formula  space group  functional  result
α-CaAlF5  -  DFT (r2SCAN)  root-mean-square displacement of calcium atoms along a at 298 K 0.079 Å; rms displacement of Ca along the b axis at 298 K 0.084 Å; rms displacement of Ca along c at 298 K 0.082 Å; root-mean-square displacement of aluminum atoms along a at 298 K 0.076 Å; rms displacement of Al along the b axis at 298 K 0.075 Å; rms displacement of Al along c at 298 K 0.074 Å
tetragonal RbBa4Sb3O  I4/mcm  r²SCAN+rVV10  rms displacement of Rb along c at 298 K 0.212 Å; root-mean-square displacement of rubidium perpendicular to the c axis at 298 K 0.124 Å; rms displacement of Ba along c at 298 K 0.112 Å; root-mean-square displacement of barium perpendicular to the c axis at 298 K 0.119 Å; rms displacement of Sb along c at 298 K 0.119 Å; root-mean-square displacement of antimony perpendicular to the c axis at 298 K 0.113 Å
orthorhombic strontium aluminum phosphide Sr3AlP3  Cmce  r²SCAN+rVV10  root-mean-square displacement of strontium atoms along a at 298 K 0.103 Å; rms displacement of Sr along the b axis at 298 K 0.105 Å; rms displacement of Sr along c at 298 K 0.099 Å; root-mean-square displacement of aluminum atoms along a at 298 K 0.090 Å; rms displacement of Al along the b axis at 298 K 0.089 Å; rms displacement of Al along c at 298 K 0.091 Å
monoclinic BaCaVO(PO4)2  P2_1/c  r²SCAN+U  root-mean-square displacement of vanadium atoms along a at 298 K 0.071 Å; rms displacement of V along the b axis at 298 K 0.069 Å; rms displacement of V along c at 298 K 0.081 Å; root-mean-square displacement of phosphorus atoms along a at 298 K 0.080 Å; rms displacement of P along the b axis at 298 K 0.072 Å; rms displacement of P along c at 298 K 0.079 Å